Formula, Space group, System, Functional, Remark, Result
monoclinic HfSnGe4Si2O16, Cm, -, r²SCAN, -, calculated bandgap energy 2.9 eV
trigonal Cs3SnPb2Br9, P-3m1, -, HSE06, doubtful: it includes the strain energy of another functional's geometry, formation energy referenced to the Pm-3m phases of CsPbBr3 and CsSnBr3 0.201 meV per atom
cubic CuRu3, Pm-3m, -, LDA, -, density of states within about 0.4 eV of the Fermi energy 1.562 states/eV per atom; spin polarization near the Fermi level 2.17 %; largest atomic spin magnetic moment 0.253 Bohr magnetons
Ga5P2As3, R3m, "(11-20) surface, 5.9 Å film", MACE-MPA-0 (machine-learned potential), -, γ_surf 0.6 J/m2
cubic SrHfO3, -, -, SevenNet-0 (machine-learned potential), -, atomic volume 14 Å³ per atom
SnGe4STe4, R3m, "(11-20) surface, 8.4 Å film", r²SCAN, -, EA 4.0 eV
cubic FeNi2O4, Fd-3m, -, RPBE, doubtful, calculated bandgap energy 0.0 eV
rhombohedral ordered CdIn1.5Ga0.5O4, R-3m, -, PBE, -, electron effective mass 0.15 m_e
Cu2WS2Se2, P2, -, LDA, -, harmonic average of the effective mass of holes over crystal directions 0.771 m_e
monoclinic ordered Hf0.5Zr0.5O2(001), P21, thickness t = 5.2 Å, PBE, -, EA 1.1 eV
trigonal BaCd2CTe(11-20), P3m1, thickness t = 6.6 Å, PBE, -, calculated bandgap energy 0.7 eV
C3Si5, R3m, "(11-20) surface, 4.8 Å film", WC, -, vacuum work function 4.6 eV
monoclinic ordered NiSi0.25Ge0.75, Pm, -, r²SCAN, -, density of states within about 0.4 eV of the Fermi energy 0.289 states/eV per atom
SrCuP, P63/mmc, -, revPBE, -, density of states within about 0.4 eV of the Fermi energy 0.140 states/eV per atom
orthorhombic TaNb2C3(010), Immm, thickness t = 8.9 Å, r²SCAN, doubtful: it includes the strain energy of another functional's geometry, γ_surf 1.6 J/m2
cubic ScCoTe(110), F-43m, thickness t = 8.4 Å, RPBE, -, ionization energy 3.4 eV